First-principles data

When amorphous Hf53Ti25Si22 oxide is calculated with r2SCAN with HSE06's shift (remark: a learned potential made the glass), the calculated Tauc bandgap E_g is 4.299 eV and the n(633 nm) is 2.043.